compound & space group & system & functional & remark & result \\
\hline
monoclinic As2Te3 & - & Ga on the As site (GaAs) (6-fold site), 1-in-12 replacement & DFT-HSE06 & doubtful: it includes the strain energy of another functional's geometry & energy of substitution -0.55 eV \\
In2Al2PSb3 & P1 & Te substituting for Sb (site 1 of 3), 1 in 12 & DFT-HSE06 & - & calculated max. energy gap near EF 0.704 eV; calculated highest occupied to lowest unoccupied eigenvalue gap 0.000 eV \\
SrMoNiP2(100) surface & I-4m2, no. 119 & t_film = 7.8 Å & TM & - & work function Φ 3.90 eV \\
Au12Ge & Im-3, no. 204 & - & DFT-r2SCAN & - & volume 17.9 A^3/atom \\
KCaAs & P4/nmm, no. 129 & neutral vacant As site (VAs), 24-site supercell & DD-r2SCANH & - & calculated highest occupied to lowest unoccupied eigenvalue gap 0.865 eV; net spin magnetization integrated over the cell 1 μ_B; largest local spin magnetic moment μ_spin 0.032 μ_B \\
TiTa2VC3 & R3m, no. 160 & neutral interstitial Ta (Ta_i), 28-site supercell & DFT-PBEsol & - & electronic DOS in a window of about ±0.4 eV centered on the Fermi energy 0.466 states/eV per atom \\
VB3 & C2/m & - & DFT-r2SCAN & - & electronic DOS in a window of about ±0.4 eV centered on the Fermi energy 0.172 states/eV per atom \\
TaV2Si6 & C222, no. 21 & neutral vacant Ta site (Va_Ta), 36-site supercell & DFT-r2SCAN & - & mean outward displacement of first-shell atoms from the defect site -0.093 angstrom; largest displacement magnitude among host-lattice atoms 0.164 angstrom \\